An O atom (neighbours Ga at 1.88 Å (which has 4 O), Ga at 1.90 Å (4 O), Ga at 1.93 Å (4 O); 3.81 Å from the defect) at an O vacancy (charge +2; the missing O was bonded to 3 Ga; nearest metals Ga at 1.7 Å, Ga at 2.1 Å, Ga at 2.2 Å, Ga at 2.5 Å and Ga at 3.3 Å) in amorphous oxide of In and Ga in the atomic ratio 1:5 (1 eV broadening applied, energy calibrant: measured ZnO peak) was studied in r2SCAN with half a core hole (remark: not checked against measurements; a learned potential made the glass), where its X-ray absorption cross-section σ at O K-edge peak 1 of 3 equals 1.16 Mb, its peak absorption cross section at the oxygen K edge (2nd peak out of 3) equals 1.29 Mb and its O K-edge absorption cross section at the 3rd of 3 peaks equals 0.84 Mb.
An O atom (neighbours Ga at 1.79 Å (which has 4 O), In at 2.09 Å (6 O); 3.47 Å from the defect) at an O vacancy (charge +2; the missing O was bonded to 1 In, 1 Ga and 1 Zn; nearest metals In at 2.8 Å, Zn at 2.9 Å, Ga at 3.1 Å, In at 3.3 Å and Ga at 3.5 Å) in amorphous phase of In-Ga-Zn-O with 2:3:1 cation stoichiometry (1 eV broadening applied, energy calibrant: measured ZnO peak) was studied in LAK with a full core hole on r2SCAN geometries (remark: not checked against measurements; a learned potential made the glass; includes a lasting rearrangement of the glass), where its X-ray absorption cross-section σ at O K-edge peak 1 of 3 equals 1.07 Mb, its peak absorption cross section at the oxygen K edge (2nd peak out of 3) equals 0.67 Mb and its O K-edge absorption cross section at the 3rd of 3 peaks equals 0.44 Mb.
An O atom (neighbours Ga at 1.90 Å (which has 4 O), Zn at 2.01 Å (4 O), Zn at 2.07 Å (4 O), Ga at 2.11 Å (5 O)) in amorphous Ga-Zn oxide (Ga:Zn = 1:1) (defect-free, quenched sample 2, 1 eV broadening, energy scale calibrated to ZnO's measured peak) was studied in r2SCAN with a full core hole (remark: not checked against measurements; a learned potential made the glass), where its X-ray absorption cross-section σ at O K-edge peak 1 of 2 equals 1.02 Mb and its peak absorption cross section at the oxygen K edge (2nd peak out of 2) equals 1.21 Mb.
An O atom (neighbours Ga at 1.85 Å (which has 4 O), Ga at 1.90 Å (5 O), In at 2.13 Å (6 O)) in amorphous oxide of In and Ga in the atomic ratio 1:2 (sample 6, generated by quenching, no defect introduced, smeared by 1 eV, energy axis anchored to the peak position measured for ZnO) was studied in r2SCAN with half a core hole (remark: not checked against measurements; a learned potential made the glass), where its X-ray absorption cross-section σ at O K-edge peak 1 of 2 equals 1.28 Mb and its peak absorption cross section at the oxygen K edge (2nd peak out of 2) equals 0.91 Mb.
An O atom (neighbours Zn at 1.91 Å (which has 4 O), Zn at 2.01 Å (5 O), Zn at 2.06 Å (4 O), In at 2.12 Å (6 O)) in amorphous In-Zn oxide (In:Zn = 1:2) (defect-free, quenched sample 7, 1 eV broadening, energy scale calibrated to ZnO's measured peak) was studied in r2SCAN with half a core hole (remark: not checked against measurements; a learned potential made the glass), where its X-ray absorption cross-section σ at O K-edge peak 1 of 3 equals 0.78 Mb, its peak absorption cross section at the oxygen K edge (2nd peak out of 3) equals 1.01 Mb and its O K-edge absorption cross section at the 3rd of 3 peaks equals 0.50 Mb.
Within LAK with a full core hole on r2SCAN geometries, an O atom (neighbours In at 2.04 Å (which has 4 O), In at 2.05 Å (6 O), In at 2.10 Å (5 O)) in amorphous phase of In-Ga-Zn-O with 3:1:1 cation stoichiometry (sample 6, generated by quenching, no defect introduced, smeared by 1 eV, energy axis anchored to the peak position measured for ZnO) (remark: not checked against measurements; a learned potential made the glass) is found to have a X-ray absorption cross-section σ at O K-edge peak 1 of 3 of 1.13 Mb, a peak absorption cross section at the oxygen K edge (2nd peak out of 3) of 0.88 Mb and an O K-edge absorption cross section at the 3rd of 3 peaks of 0.40 Mb.
An O atom (neighbours Zn at 2.00 Å (which has 4 O), In at 2.04 Å (4 O), In at 2.08 Å (5 O)) in reduced-density amorphous InGaZnO4 (ρ = 5.24 g cm⁻³) (sample 8, generated by quenching, no defect introduced, smeared by 1 eV, energy axis anchored to the peak position measured for ZnO) was studied in LAK with a full core hole on r2SCAN geometries (remark: not checked against measurements; a learned potential made the glass), where its X-ray absorption cross-section σ at O K-edge peak 1 of 2 equals 0.86 Mb and its peak absorption cross section at the oxygen K edge (2nd peak out of 2) equals 0.62 Mb.
Within r2SCAN with a full core hole, the mean spectrum of 8 random O atoms in amorphous phase of In-Ga-Zn-O with 3:2:1 cation stoichiometry (sample 6, generated by quenching, no defect introduced, smeared by 1 eV, energy axis anchored to the peak position measured for ZnO) (remark: not checked against measurements; a learned potential made the glass) is found to have a X-ray absorption cross section at the single peak of the oxygen K edge of 0.87 Mb.